Relaxed structures from a DFT study of a free-standing (001) film of 6 cation layers cut from polar orthorhombic (Pca21) ZrO2; polar axis c, 1×2 cell, with 2 × (OH⁻ added on the positive face and H⁺ added on the negative face), doped with 2 Ga for Zr and 1 O vacancy per 53 Å² cell

They can include metastable forms, forms that only their symmetry keeps from distorting, and reference structures, such as a clean host or a free molecule. Many lattices were held, and may come from another functional. Learned potentials proposed many of the starting structures, and made any amorphous part.

A film (2 Ga, 4 H, 49 O and 22 Zr atoms), relaxed in r2SCAN+rVV10:
77
Lattice="5.0622 0 0 0 10.5463 0 0 0 30.8" pbc="T T F"
H 1.392 4.105 6.981
O 2.002 1.029 7.689
H 0.254 6.729 7.744
O 1.886 4.074 7.804
O 5.047 8.819 8.346
O 4.957 6.138 8.421
Zr 2.992 2.317 8.762
Zr 1.004 10.389 8.99
O 4.563 1.213 9.117
Ga 1.35 5.206 9.283
Ga 3.924 7.82 9.4
O 2.445 6.605 9.955
O 2.67 9.233 9.975
O 2.683 3.931 10.14
O 2.075 1.366 10.278
O 0.329 4.555 10.727
O 4.716 7.254 11.007
O 0.356 9.898 10.996
Zr 3.681 0.298 11.461
Zr 3.686 5.39 11.451
Zr 1.452 8.139 11.47
Zr 1.296 2.85 11.648
O 4.459 2.162 11.67
O 2.366 6.66 12.647
O 2.829 9.299 12.64
O 2.71 4.066 12.729
O 2.235 1.333 12.778
O 4.718 5.872 13.3
O 0.536 8.521 13.39
O 4.622 0.511 13.574
O 0.524 3.334 13.608
Zr 3.794 2.411 13.945
Zr 3.822 7.721 13.943
Zr 1.402 10.353 14.037
Zr 1.403 5.16 14.092
O 2.493 6.517 15.243
O 2.411 1.243 15.269
O 2.872 3.882 15.258
O 2.872 9.127 15.261
O 4.864 7.162 15.746
O 4.771 1.963 15.88
O 0.53 9.86 15.927
O 0.544 4.644 16.019
Zr 3.823 0.168 16.491
Zr 1.465 2.785 16.504
Zr 1.47 8.037 16.511
Zr 3.802 5.438 16.556
O 2.449 1.386 17.78
O 2.843 4.01 17.801
O 2.452 6.67 17.801
O 2.871 9.307 17.92
O 0.448 8.5 18.241
O 4.836 0.72 18.309
O 0.468 3.295 18.439
O 4.752 5.993 18.469
Zr 3.811 2.411 19.029
Zr 1.414 5.111 19.015
Zr 1.413 10.324 19.017
Zr 3.842 7.791 19.22
O 2.413 1.198 20.314
O 2.759 3.812 20.271
O 2.356 6.403 20.326
O 5.05 9.525 20.356
O 2.538 9.135 20.675
O 4.84 1.716 21.062
O 0.283 4.398 21.06
O 4.695 7.05 21.078
Zr 3.855 0.053 21.62
Zr 1.553 2.774 21.566
Zr 3.535 5.284 21.585
Zr 1.02 8.235 21.783
O 2.593 4.003 22.801
O 2.363 1.105 22.862
O 2.331 6.932 22.891
O 4.98 9.463 22.89
H 2.433 1.243 23.811
H 2.238 6.701 23.819

A film (2 Ga, 4 H, 49 O and 22 Zr atoms), relaxed in r2SCAN+rVV10:
77
Lattice="5.0622 0 0 0 10.5463 0 0 0 30.2" pbc="T T F"
H 1.489 2.271 7.023
O 2.219 1.626 7.101
H 4.187 5.674 7.41
O 0.24 3.644 7.845
O 0.526 8.677 7.895
O 4.626 0.706 8.025
O 4.565 6.132 8.167
Zr 1.308 10.447 8.335
Zr 3.788 2.446 8.396
Ga 4.156 7.929 8.742
Ga 1.052 5.059 8.828
O 2.893 9.186 9.341
O 2.628 3.943 9.415
O 2.155 6.523 9.431
O 2.324 1.268 9.644
O 4.631 2.068 10.339
O 0.528 9.933 10.302
O 0.361 4.625 10.523
O 4.607 7.323 10.476
Zr 3.766 0.182 10.819
Zr 3.59 5.458 10.784
Zr 1.452 8.086 10.763
Zr 1.392 2.764 10.906
O 2.769 4.006 12.049
O 2.301 6.64 12.044
O 2.802 9.269 12.009
O 2.372 1.359 12.125
O 4.713 0.642 12.716
O 0.479 8.545 12.745
O 0.475 3.234 12.84
O 4.617 5.878 12.783
Zr 3.778 7.708 13.312
Zr 1.394 10.344 13.342
Zr 3.743 2.449 13.38
Zr 1.331 5.097 13.353
O 2.365 1.216 14.632
O 2.759 3.87 14.614
O 2.354 6.492 14.594
O 2.806 9.13 14.623
O 4.702 1.94 15.234
O 4.729 7.197 15.176
O 0.434 9.871 15.207
O 0.413 4.599 15.295
Zr 1.38 8.043 15.844
Zr 3.75 0.136 15.878
Zr 1.381 2.786 15.87
Zr 3.71 5.455 15.881
O 2.371 1.394 17.146
O 2.753 4.024 17.149
O 2.357 6.684 17.159
O 2.777 9.312 17.283
O 0.351 8.535 17.573
O 4.762 0.731 17.673
O 0.379 3.31 17.778
O 4.67 6.001 17.812
Zr 3.728 2.424 18.386
Zr 1.332 5.126 18.368
Zr 1.333 10.331 18.389
Zr 3.763 7.788 18.559
O 2.673 3.821 19.624
O 2.336 1.209 19.677
O 2.271 6.413 19.685
O 4.967 9.526 19.713
O 2.455 9.145 20.036
O 4.764 1.717 20.42
O 0.197 4.399 20.413
O 4.615 7.051 20.422
Zr 1.472 2.78 20.924
Zr 3.452 5.291 20.939
Zr 3.776 0.056 20.98
Zr 0.94 8.234 21.136
O 2.284 1.111 22.221
O 2.512 4.011 22.157
O 2.255 6.937 22.247
O 4.902 9.463 22.246
H 2.351 1.247 23.17
H 2.166 6.711 23.177

A film (2 Ga, 4 H, 49 O and 22 Zr atoms), relaxed in r2SCAN+rVV10:
77
Lattice="5.0622 0 0 0 10.5463 0 0 0 30.8" pbc="T T F"
H 2.93 0.463 6.981
H 3.381 4.946 7.592
O 2.666 4.296 7.718
O 2.701 0.823 7.843
O 0.184 3.297 8.417
O 0.351 9.237 8.368
O 4.72 6.346 8.477
Zr 3.499 2.576 8.878
Zr 1.074 5.06 9.001
Ga 4.343 8.016 9.247
Ga 1.569 10.287 9.192
O 2.925 9.136 9.973
O 2.214 6.473 10.132
O 2.233 1.231 10.167
O 2.594 3.823 10.22
O 4.619 1.889 10.639
O 0.251 4.541 10.865
O 4.664 7.309 11.02
O 0.543 9.872 11.014
Zr 3.779 0.154 11.428
Zr 3.588 5.451 11.415
Zr 1.474 8.033 11.434
Zr 1.269 2.721 11.462
O 2.361 1.359 12.689
O 2.687 4.013 12.71
O 2.307 6.626 12.726
O 2.82 9.247 12.671
O 4.716 0.68 13.286
O 0.359 3.257 13.34
O 4.647 5.879 13.331
O 0.477 8.511 13.419
Zr 1.373 10.326 13.928
Zr 3.67 2.451 13.982
Zr 1.318 5.072 13.992
Zr 3.769 7.689 13.964
O 2.324 1.19 15.233
O 2.345 6.461 15.248
O 2.702 3.832 15.263
O 2.785 9.113 15.264
O 4.67 1.92 15.827
O 4.718 7.153 15.811
O 0.4 9.854 15.815
O 0.354 4.554 15.895
Zr 3.724 0.121 16.489
Zr 1.331 2.754 16.508
Zr 3.679 5.428 16.534
Zr 1.357 8.034 16.467
O 2.346 1.377 17.768
O 2.71 4.009 17.792
O 2.323 6.674 17.804
O 2.748 9.3 17.914
O 0.316 8.526 18.193
O 4.741 0.725 18.288
O 0.337 3.302 18.405
O 4.64 5.984 18.45
Zr 3.692 2.405 19.017
Zr 1.302 5.113 19.014
Zr 1.302 10.315 19.014
Zr 3.733 7.778 19.189
O 2.307 1.194 20.305
O 2.645 3.805 20.263
O 2.24 6.399 20.33
O 4.94 9.509 20.339
O 2.428 9.129 20.666
O 4.737 1.7 21.048
O 0.17 4.383 21.05
O 4.588 7.036 21.054
Zr 3.75 0.038 21.61
Zr 1.445 2.762 21.56
Zr 3.425 5.276 21.578
Zr 0.916 8.215 21.765
O 2.483 3.994 22.794
O 2.26 1.093 22.852
O 2.23 6.925 22.886
O 4.878 9.447 22.875
H 2.33 1.229 23.801
H 2.144 6.71 23.819

A film (2 Ga, 4 H, 49 O and 22 Zr atoms), relaxed in r2SCAN+rVV10:
77
Lattice="5.0622 0 0 0 10.5463 0 0 0 30.7" pbc="T T F"
H 0.616 8.681 7.012
H 4.33 4.903 7.109
O 3.589 4.272 7.31
O 0.711 6.035 7.41
O 0.352 1.214 7.599
O 0.411 8.824 7.944
Ga 2.162 5.227 8.225
Zr 4.547 2.72 8.554
Ga 4.864 7.118 8.574
O 1.206 3.748 8.899
Zr 1.322 0.128 8.975
O 3.183 6.511 9.176
O 2.953 1.432 9.432
O 2.81 9.431 9.889
O 3.606 3.953 10.031
O 0.371 1.637 10.203
O 0.463 6.832 10.296
O 0.363 9.651 10.393
Zr 1.994 2.985 10.837
Zr 3.911 0.25 11.121
Zr 1.755 8.18 11.135
Zr 4.222 5.499 11.273
O 0.829 4.385 11.614
O 2.564 1.485 12.149
O 2.74 6.69 12.165
O 3.165 3.982 12.522
O 2.994 9.409 12.536
O 0.568 8.609 12.724
O 4.982 0.925 12.851
O 4.977 6.143 13.17
Zr 1.655 5.092 13.546
Zr 1.422 10.34 13.678
Zr 3.879 2.421 13.817
Zr 4.008 7.875 13.895
O 0.544 3.493 14.175
O 2.414 1.258 14.8
O 2.393 6.556 14.848
O 0.006 9.503 14.932
O 2.861 3.963 15.112
O 2.581 9.184 15.206
O 4.767 1.612 15.645
O 4.747 6.988 15.664
Zr 1.356 2.793 16.099
Zr 1.235 8.128 16.331
Zr 3.7 0.068 16.463
Zr 3.546 5.496 16.452
O 0.183 4.361 16.78
O 2.119 1.276 17.392
O 4.949 9.205 17.401
O 2.046 6.597 17.511
O 2.52 3.887 17.689
O 2.359 9.173 17.954
O 4.508 0.986 18.219
O 4.38 6.256 18.379
Zr 0.968 5.016 18.72
Zr 0.896 10.306 18.943
Zr 3.263 2.383 19.011
Zr 3.149 7.638 19.246
O 4.952 3.472 19.408
O 4.482 9.215 19.999
O 1.909 1.211 20.05
O 1.629 6.502 20.125
O 2.212 3.929 20.242
O 1.927 9.143 20.634
O 4.342 1.45 20.957
O 3.984 6.898 21.073
Zr 0.788 2.846 21.421
Zr 3.244 10.503 21.545
Zr 0.425 8.042 21.593
Zr 2.829 5.179 21.758
O 4.526 4.255 21.939
O 1.845 1.098 22.652
O 4.438 9.354 22.652
O 1.873 3.839 22.818
O 1.615 6.801 22.863
H 2.089 1.551 23.468
H 1.275 6.438 23.688
